Formula & Symmetry & System & Theory & Remark & Specific surface energy [J m-2] & lab value \\
\hline
MnP-type WP & Pnma & (100) surface, 5.8 Å film & GGA-PBEsol & doubtful: it includes the strain energy of another functional's geometry & 2.50 & - \\
(010) Sn2Ge2SeTe3 surface & Cm & 8.6 Å slab & GGA-PBE & - & 0.19 & - \\
(11-20) In3NPAs surface & P3m1 & 6.0 Å slab & GGA-PBEsol & - & 0.56 & - \\
(11-20) WC-type tantalum carbide surface & P-6m2 & 9.1 Å slab & PET-MAD-S 1.6 (machine-learned potential) & - & 2.79 & TaC (phase not stated): mean surface energy = 1.29 J/m² (1373 K) \\
(100) Al3Ni2Ru surface & Cmmm & 8.1 Å slab & GGA-PBEsol & - & 2.13 & - \\
Sn2Ge4Se3Te3 & Cm & (010) surface, 12.5 Å film & SevenNet-l3i5 (machine-learned potential) & - & 0.23 & - \\
(110) CoMoTa2 surface & Fm-3m & 4.4 Å slab & EAM (force field) & - & 2.00 & - \\
(100) Pd2CaGe2 surface & I4/mmm & 6.5 Å slab & r²SCAN & doubtful: it includes the strain energy of another functional's geometry & 1.08 & - \\
(11-20) 3R-copper indium oxide surface & - & 5.0 Å slab & GGA-PBEsol & - & 1.01 & - \\
TaVP2 & Imm2 & (100) surface, 4.9 Å film & GGA-PBE & - & 2.69 & - \\
(100) Cu4Co surface & C2/m & 3.7 Å slab & EAM (force field) & - & 1.81 & - \\
(11-20) ordered Hg0.8Zn0.2Se surface & R3m & 8.5 Å slab & LAK & doubtful: it includes the strain energy of another functional's geometry & 0.16 & - \\
(11-20) WTiC surface & P3m1 & 4.5 Å slab & PET-MAD-S 1.6 (machine-learned potential) & - & 3.60 & - \\
(11-20) FeLiSSe surface & P3m1 & 8.8 Å slab & r²SCAN & doubtful & 0.04 & - \\
NbMnP & Pnma & (010) surface, 7.1 Å film & LDA (VWN) & doubtful: it includes the strain energy of another functional's geometry & 3.13 & - \\
(111) cuprite cuprous oxide surface & - & 4.9 Å slab & PBE+D3 & doubtful: it includes the strain energy of another functional's geometry & 1.07 & - \\
Al5P2As3 & R3m & (11-20) surface, 8.0 Å film & RPBE & doubtful: it includes the strain energy of another functional's geometry & 0.65 & - \\
(11-20) wurtzite gallium arsenide surface & P63mc & 10.2 Å slab & r²SCAN+D4 & doubtful: it includes the strain energy of another functional's geometry & 0.75 & GaAs (F-43m): surface energy = 0.87 J/m² ((110) face, fracture energy, fracture experiments) \\
(110) HfTiCN surface & P4/mmm & 6.7 Å slab & PET-MAD-S 1.6 (machine-learned potential) & - & 1.60 & - \\
Ru2Pt & Immm & (001) surface, 16.3 Å film & GGA-PBEsol & - & 3.65 & - \\
(010) AlBNAs surface & Cm & 6.6 Å slab & GGA-PBEsol & - & 1.00 & - \\
(010) Ta2S5 surface & Pmmn & 7.3 Å slab & PW91 & doubtful: it includes the strain energy of another functional's geometry & 0.49 & - \\
tungsten digermanide (WGe2) & I4/mmm & (001) surface plane, 16.4 Å slab & GGA-PBEsol & - & 1.85 & - \\
(100) VTa5C6 surface & C2/m & 19.8 Å slab & GGA-PBE & doubtful: it includes the strain energy of another functional's geometry & 1.32 & - \\